Simulation summary

Within r2SCAN+rVV10, LiCdGaS3 (Pnnm, No. 58) is found to have a G-modulus of 16 GPa and an elastic modulus of 42 GPa.